[HSEsol+SOC] trigonal CGeSi2 (No. 156): DOS within ~0.4 eV of EF = 0.127 states/eV per atom